Simulation summary

## HfO2 (amorphous, 6.7 surface OH per nm²), surface Hf atom (bonded to 6 O, and to I of the adsorbate; 3.3 Å below the adsorbate-free surface's top heavy atom) beside intact adsorbed EtI, surface concentration Γ = 0.84 nm⁻²
r²SCAN ΔSCF on r²SCAN+rVV10 geometries results
remark: its lab check passed, but had no case like this; one small patch, and a learned potential made the glass; its calibration, in a metal, may not carry over; less sure for a transition metal in a compound
core-level Hf 4f7/2 binding energy (from the vacuum level of the adsorbate-free surface, calibrated to one measured line): 20.76 eV

## (0001) surface of β-Si3N4 with NH2 and NH coverages of 6.0 and 6.0 nm⁻², Hf atom (in C7H14HfN3; bonded to 3 N and 5 C, and to N of the surface) of the adsorbed product of the step N-Hf(C5H5)(NMe2)2* + N2H4 → N-Hf(C5H5)(NMe2)(NHNH2)* + HNMe2 (earlier: HfCp(NMe2)3 binds at N-H and loses NMe2 as HNMe2), surface concentration Γ = 0.67 nm⁻²
PBEsol ΔSCF on r²SCAN+rVV10 geometries results
remark: its lab check passed, but had no case like this; its calibration, in a metal, may not carry over; the product may have lower forms; less sure for a transition metal in a compound
core-level Hf 4f7/2 binding energy (from the vacuum level of the adsorbate-free surface, calibrated to one measured line): 19.36 eV